Simulation summary

crystal, space group, case, theory, remark, result
Li2CuRhO4, #10, "neutral missing Rh atom (V_Rh), 32-atom supercell", HSE06, doubtful, net spin moment of the cell 5 μB; largest spin moment on one atom 1.026 μB
LiMgCl2Br, #11, "(010) slab, 11.3-Å-thick slab", rVV10, -, ionization energy 7.13 eV